Simulation summary

- bare Si(100), with buckled dimers (p(2×2)), PH3 adsorbed, 1.18 nm² cell: r²SCAN+rVV10 shortest distance from the molecule's P to the surface's Si 2.29 Å